{"formula": "the gas-phase dissociative ionization e⁻ + Co(CF3)(CO)3 → Co(CO)3 + CF3⁺ + 2 e⁻", "xc": "ωB97M-V//ωB97X-D3(BJ)", "remark": "not checked against measurements; the double hybrid and the other functionals disagree; a ground state's spin is unsure", "minimum energy thermochemically required for the reaction at 0 K [eV]": 10.99}